First-principles data

compound  case  functional  Wiberg bond order from Mo to the ligand's phenolic O  Wiberg bond order from Mo to the ligand's carbonyl O  Wiberg bond order from Mo to oxo  Wiberg bond order from Mo to hydroxide  Wiberg bond order from Mo to water
aqueous [MoO2(C6H5O3)(OH)(H2O)]  distorted octahedral, singlet, ligand bound by 1 carbonyl O and 1 phenolic O; ligand, in any protonation state: maltolate  ωB97M-V/SMD//B3LYP-D4 with no outer waters  0.56  0.28  1.71  0.78  0.15